{"formula": "V31O49", "sg": "P1", "xc": "DFT (r2SCAN)", "formation energy per atom [eV per atom]": -2.6}
{"formula": "RhPt3P8", "sg": "R-3, No. 148", "xc": "DFT (r2SCAN)", "formation energy per atom [eV per atom]": -0.7}
{"formula": "CsCu4As2", "sg": "R-3m, No. 166", "xc": "r²SCAN+rVV10", "formation energy per atom [eV per atom]": -0.2}
{"formula": "BaMg3CdTe5", "sg": "P213, No. 198", "xc": "r²SCAN+rVV10", "formation energy per atom [eV per atom]": -1.1}